formula; method; remark; result
hexagonal Cd(0001)/cubic BP(110); r²SCAN+rVV10 with HSE06 band edges; this method failed a lab check: a barrier's change between two metals on one substrate; "Ec − EF at the interface 1.33 eV; EF − Ev at the interface 0.616 eV"
Mo(110)/MgAl2O4(001) interface; r²SCAN+rVV10 with HSE06 band edges; -; Ec − EF at the interface 2.83 eV
rutile IrO2(100)/monoclinic YTaO4(001); r²SCAN+rVV10 with HSE06 band edges; this method failed a lab check: a barrier's change between two metals on one substrate; "Ec − EF at the interface 2.63 eV; EF − Ev at the interface 3.00 eV"
cubic ZrC(100)/cubic ZnS(110), coincidence cell 2; r²SCAN+rVV10 with HSE06 band edges; this method failed a lab check: a barrier's change between two metals on one substrate; "Ec − EF at the interface 1.61 eV; EF − Ev at the interface 1.79 eV"
Eu on InP(110); r²SCAN with HSE06 band edges; "this method failed a lab check: a barrier's change between two contacts on one III–V crystal; this method failed a lab check: a barrier's change between two nitrides or other such compounds on Si or Ge"; "Ec − EF at the interface 0.309 eV; EF − Ev at the interface 1.03 eV"
P-3m1 SiTe2(0001) on P63/mmc GaS(0001); r²SCAN+rVV10 with HSE06 band edges; this method failed a lab check: a barrier's change between two metals on one substrate; "Ec − EF at the interface 1.10 eV; EF − Ev at the interface 1.18 eV"
C40 TaGe2(10-11)/cubic SrO(100); r²SCAN+rVV10 with HSE06 band edges; this method failed a lab check: a barrier's change between two metals on one substrate; "Ec − EF at the interface 0.676 eV; EF − Ev at the interface 4.10 eV"
rutile RuO2(100)/monoclinic Ga2O3(100); r²SCAN+rVV10 with HSE06 band edges; this method failed a lab check: a barrier's change between two metals on one substrate; "Ec − EF at the interface 1.54 eV; EF − Ev at the interface 2.63 eV"
monolayer MoSSe (S side down) on TaS2; r²SCAN+rVV10 with HSE06 band edges; this method failed a lab check: a barrier's change between two contacts, against spectra; "Ec − EF at the interface 1.51 eV; EF − Ev at the interface 0.433 eV"
fcc Pt(110)/scheelite CaWO4(101), coincidence cell 4; r²SCAN+rVV10 with HSE06 band edges; this method failed a lab check: a barrier's change between two metals on one substrate; "Ec − EF at the interface 2.39 eV; EF − Ev at the interface 3.19 eV"
rhombohedral Bi3Se4(0001)/β-PbF2(111); r²SCAN+rVV10 with HSE06 band edges; this method failed a lab check: a barrier's change between two metals on one substrate; "Ec − EF at the interface 2.26 eV; EF − Ev at the interface 3.17 eV"
Cd/InGaAs2(001) stack; r²SCAN with HSE06 band edges; "this method failed a lab check: a barrier's change between two contacts on one III–V crystal; this method failed a lab check: a barrier's change between two nitrides or other such compounds on Si or Ge"; "Ec − EF at the interface 0.205 eV; EF − Ev at the interface 0.314 eV"
orthorhombic V3B4(001)/cubic BaZrO3(100); r²SCAN+rVV10 with HSE06 band edges; this method failed a lab check: a barrier's change between two metals on one substrate; "Ec − EF at the interface 1.76 eV; EF − Ev at the interface 2.92 eV"
P63/mmc V2AlC(0001) on P-4m2 AlGaAs2(100) [zincblende (110)]; r²SCAN+rVV10 with HSE06 band edges; this method failed a lab check: a barrier's change between two metals on one substrate; "Ec − EF at the interface 0.640 eV; EF − Ev at the interface 1.11 eV"
Zr5Si3/GaP(001) stack; r²SCAN with HSE06 band edges; "this method failed a lab check: a barrier's change between two contacts on one III–V crystal; this method failed a lab check: a barrier's change between two nitrides or other such compounds on Si or Ge"; "Ec − EF at the interface 1.12 eV; EF − Ev at the interface 1.12 eV"
Pd(001)/MgCO3(10−14) interface; r²SCAN+rVV10 with HSE06 band edges; -; Ec − EF at the interface 3.07 eV